First-principles data

r2SCAN+rVV10 gives LaSbOSe2 (space group P4/nmm) a V_zz at the La nucleus of 10.2 ×10²¹ V/m², a quadrupole asymmetry parameter for lanthanum of 0.00, a La quadrupolar coupling constant C_Q (absolute value) of 50.9 MHz, a La NQR frequency ν_NQR (highest line) of 10.9 MHz, a V_zz at the Sb nucleus of -16.7 ×10²¹ V/m² and a quadrupole asymmetry parameter for antimony of 0.00.
DFT (r2SCAN) gives CrFe3Rh6 (space group P21/m) a V_zz at the Cr nucleus of -0.47 ×10²¹ V/m², a quadrupole asymmetry parameter for chromium of 0.56, a Cr quadrupolar coupling constant C_Q (absolute value) of 1.72 MHz and a Cr NQR frequency ν_NQR (highest line) of 0.904 MHz.
DFT (r2SCAN) predicts that magnesium chromate(VI) (MgCrO4) (space group Cmcm) has a V_zz at the Mg nucleus of 0.47 ×10²¹ V/m², a quadrupole asymmetry parameter for magnesium of 0.77, a Mg quadrupolar coupling constant C_Q (absolute value) of 2.27 MHz, a Mg NQR frequency ν_NQR (highest line) of 0.623 MHz, a V_zz at the Cr nucleus of 1.27 ×10²¹ V/m² and a quadrupole asymmetry parameter for chromium of 0.99.
r2SCAN+rVV10 predicts that C18H26N4O12Zn (space group P-1) has a V_zz at the Zn nucleus of 9.08 ×10²¹ V/m², a quadrupole asymmetry parameter for zinc of 0.78, a Zn quadrupolar coupling constant C_Q (absolute value) of 26.8 MHz and a Zn NQR frequency ν_NQR (highest line) of 7.35 MHz.
r2SCAN+U predicts that ordered CuW0.75Mo0.25O4 (space group P1) has a V_zz at the Mo nucleus of 9.94 ×10²¹ V/m², a quadrupole asymmetry parameter for molybdenum of 0.33, a Mo quadrupolar coupling constant C_Q (absolute value) of 5.29 MHz and a Mo NQR frequency ν_NQR (highest line) of 1.55 MHz.
r2SCAN+U+rVV10 predicts that CsYVCl6 (space group P312) has a V_zz at the Cs nucleus of -7.12 ×10²¹ V/m², a quadrupole asymmetry parameter for cesium of 0.00, a Cs quadrupolar coupling constant C_Q (absolute value) of 0.590 MHz, a Cs NQR frequency ν_NQR (highest line) of 0.126 MHz, a V_zz at the Y nucleus of 1.16 ×10²¹ V/m² and a quadrupole asymmetry parameter for yttrium of 0.00.
DFT (r2SCAN) predicts that Pd3ZnAl2 (space group P4/mmm) has a V_zz at the Zn nucleus of -0.61 ×10²¹ V/m², a quadrupole asymmetry parameter for zinc of 0.00, a Zn quadrupolar coupling constant C_Q (absolute value) of 1.81 MHz, a Zn NQR frequency ν_NQR (highest line) of 0.543 MHz, a V_zz at the Al nucleus of 0.05 ×10²¹ V/m² and a quadrupole asymmetry parameter for aluminum of 0.00.
DFT (r2SCAN) predicts that NH4CsBr2 (space group I41/amd) has a V_zz at the Cs nucleus of 4.34 ×10²¹ V/m², a quadrupole asymmetry parameter for cesium of 0.00, a Cs quadrupolar coupling constant C_Q (absolute value) of 0.360 MHz, a Cs NQR frequency ν_NQR (highest line) of 0.077 MHz, a V_zz at the N nucleus of -0.31 ×10²¹ V/m² and a quadrupole asymmetry parameter for nitrogen of 0.00.